[PBEsol0+SOC] S2Sn (I41/amd): theoretical maximum gap around the Fermi energy = 2.724 eV, theoretical energy of the lowest unoccupied state relative to the highest occupied state = 2.724 eV [experimental value: S2Sn (P-3m1): band gap 2.2 eV (n-type)]
[HSE] Cu4Se5Te (Pmmn), As replacing Se (As_Se) (next to 4 Cu), substituted fraction x = 1/20: N(E) within ~0.4 eV of EF = 0.451 states/eV per atom
[HSE] LN-type O3SnZn: theoretical maximum gap around the Fermi energy = 3.196 eV, theoretical energy of the lowest unoccupied state relative to the highest occupied state = 3.196 eV [experimental value: band gap 3.4 eV]
[MACE-MPA-0 (machine-learned potential)] Ti2NbSb (P4/mmm), (110) surface, 4.9 Å film: γ_surf = 1.18 J m-2